First-principles data

With ωB97M(2)//PBE0-D3(BJ), we obtain for the gas-phase reaction TiBr2 → TiBr + Br a bond dissociation enthalpy at 298 K of 430.9 kJ/mol. Calculations on the gas-phase reaction SeHCl → SeCl + H with PBE0-D3(BJ) yield a bond dissociation enthalpy at 298 K of 289.3 kJ/mol and a molar reaction entropy Δ_rS_m at 298 K and 1 bar of 96 J/(mol K). Calculations on the gas-phase reaction AuCl(PF3) → AuCl + PF3 with PBE0-D3(BJ) (remark: this method missed its lab check) yield a bond dissociation enthalpy at 298 K of 229.4 kJ/mol and a molar reaction entropy Δ_rS_m at 298 K and 1 bar of 161 J/(mol K). Calculations on the gas-phase reaction Pd(CO)2 → Pd(CO) + CO with CCSD(T)//PBE0-D3(BJ) (remark: not checked against measurements) yield a bond dissociation enthalpy at 298 K of 136.3 kJ/mol. With r2SCAN-D4//PBE0-D3(BJ), we obtain for the gas-phase reaction InMe2(CF3) → InMe2 + CF3 (remark: not checked against measurements) a bond dissociation enthalpy at 298 K of 245.9 kJ/mol. With PBE0-D3(BJ), we obtain for the gas-phase reaction Zn(OH)2 → Zn(OH) + OH (remark: not checked against measurements) a bond dissociation enthalpy at 298 K of 395.6 kJ/mol and a molar reaction entropy Δ_rS_m at 298 K and 1 bar of 145 J/(mol K). Calculations on the gas-phase reaction SnH3(iBu) → SnH3 + iBu with CCSD(T)//PBE0-D3(BJ) yield a bond dissociation enthalpy at 298 K of 277.7 kJ/mol. With ωB97M-V//PBE0-D3(BJ), we obtain for the gas-phase reaction Ir(MeCp)(C2H4)2 → Ir(C2H4)2 + MeCp (remark: not checked against measurements) a bond dissociation enthalpy at 298 K of 347.5 kJ/mol, a Gibbs free energy change of the reaction at 298 K and 1 bar of 286 kJ/mol, a Gibbs free energy change of the reaction at 500 K and 1 bar of 243 kJ/mol and a Gibbs free energy change of the reaction at 700 K and 1 bar of 200 kJ/mol. Calculations on the gas-phase reaction WCp2H2 → WCpH2 + Cp with PBE0-D3(BJ) (remark: not checked against measurements; a ground state's spin is unsure) yield a bond dissociation enthalpy at 298 K of 524.1 kJ/mol and a molar reaction entropy Δ_rS_m at 298 K and 1 bar of 246 J/(mol K). With PBE0-D3(BJ), we obtain for the gas-phase reaction Hf(NMe2)3(OSiH3) → Hf(NMe2)2(OSiH3) + NMe2 (remark: not checked against measurements) a bond dissociation enthalpy at 298 K of 373.6 kJ/mol and a molar reaction entropy Δ_rS_m at 298 K and 1 bar of 199 J/(mol K). With CCSD(T)//PBE0-D3(BJ), we obtain for the gas-phase reaction TeHEt → TeH + Et (remark: spin-orbit coupling is treated only roughly) a bond dissociation enthalpy at 298 K of 215.2 kJ/mol. With ωB97M(2)//PBE0-D3(BJ), we obtain for the gas-phase reaction Sr(OtBu)2 → Sr(OtBu) + OtBu (remark: not checked against measurements) a bond dissociation enthalpy at 298 K of 381.4 kJ/mol. With PBE0-D3(BJ), we obtain for the gas-phase reaction NbF5(CO) → NbF5 + CO (remark: not checked against measurements) a bond dissociation enthalpy at 298 K of 30.3 kJ/mol and a molar reaction entropy Δ_rS_m at 298 K and 1 bar of 137 J/(mol K). Calculations on the gas-phase reaction Ni(CO)3(NMe3) → Ni(CO)3 + NMe3 with ωB97M(2)//PBE0-D3(BJ) (remark: this method missed its lab check) yield a bond dissociation enthalpy at 298 K of 120.4 kJ/mol. Calculations on the gas-phase reaction Mg(SH)2 → Mg(SH) + SH with ωB97M-V//PBE0-D3(BJ) (remark: not checked against measurements) yield a bond dissociation enthalpy at 298 K of 353.2 kJ/mol, a Gibbs free energy change of the reaction at 298 K and 1 bar of 313 kJ/mol, a Gibbs free energy change of the reaction at 500 K and 1 bar of 285 kJ/mol and a Gibbs free energy change of the reaction at 700 K and 1 bar of 257 kJ/mol. Calculations on the gas-phase reaction ZrCpI3 → ZrCpI2 + I with PBE0-D3(BJ) (remark: not checked against measurements) yield a bond dissociation enthalpy at 298 K of 310.5 kJ/mol and a molar reaction entropy Δ_rS_m at 298 K and 1 bar of 133 J/(mol K). Calculations on the gas-phase reaction HfF4 → HfF3 + F with ωB97M-V//PBE0-D3(BJ) (remark: not checked against measurements) yield a bond dissociation enthalpy at 298 K of 665.3 kJ/mol, a Gibbs free energy change of the reaction at 298 K and 1 bar of 621 kJ/mol, a Gibbs free energy change of the reaction at 500 K and 1 bar of 591 kJ/mol and a Gibbs free energy change of the reaction at 700 K and 1 bar of 562 kJ/mol. With r2SCAN-D4//PBE0-D3(BJ), we obtain for the gas-phase reaction Hf(NHEt)(NMe2)3 → Hf(NMe2)3 + NHEt (remark: not checked against measurements) a bond dissociation enthalpy at 298 K of 387.8 kJ/mol. With ωB97M-V//PBE0-D3(BJ), we obtain for the gas-phase reaction NbCl5(NCMe) → NbCl5 + MeCN (NCMe: acetonitrile) (remark: not checked against measurements) a bond dissociation enthalpy at 298 K of 69.4 kJ/mol, a Gibbs free energy change of the reaction at 298 K and 1 bar of 31 kJ/mol, a Gibbs free energy change of the reaction at 500 K and 1 bar of 2 kJ/mol and a Gibbs free energy change of the reaction at 700 K and 1 bar of -25 kJ/mol. With PBE0-D3(BJ), we obtain for the gas-phase reaction FeCpMe(CO)2 → FeMe(CO)2 + Cp (remark: not checked against measurements; a ground state's spin is unsure) a bond dissociation enthalpy at 298 K of 332.3 kJ/mol and a molar reaction entropy Δ_rS_m at 298 K and 1 bar of 260 J/(mol K). With ωB97M(2)//PBE0-D3(BJ), we obtain for the gas-phase reaction Co(vtms)(CO)2(NO) → Co(vtms)(CO)(NO) + CO (vtms: vinyltrimethylsilane) (remark: this method missed its lab check; the functionals disagree widely; far from the other functionals) a bond dissociation enthalpy at 298 K of 184.6 kJ/mol. Calculations on the gas-phase reaction ReCp(CO)2(thf) → ReCp(CO)2 + THF (thf: tetrahydrofuran) with CCSD(T)//PBE0-D3(BJ) (remark: not checked against measurements) yield a bond dissociation enthalpy at 298 K of 132.6 kJ/mol. Calculations on the gas-phase reaction W(vtms)(CO)5 → W(CO)5 + SiMe3(vinyl) (vtms: vinyltrimethylsilane) with ωB97M-V//PBE0-D3(BJ) (remark: this method missed its lab check) yield a bond dissociation enthalpy at 298 K of 149.7 kJ/mol, a Gibbs free energy change of the reaction at 298 K and 1 bar of 93 kJ/mol, a Gibbs free energy change of the reaction at 500 K and 1 bar of 53 kJ/mol and a Gibbs free energy change of the reaction at 700 K and 1 bar of 13 kJ/mol. With ωB97M(2)//PBE0-D3(BJ), we obtain for the gas-phase reaction GeH3(OH) → GeH3 + OH (remark: not checked against measurements) a bond dissociation enthalpy at 298 K of 420.5 kJ/mol.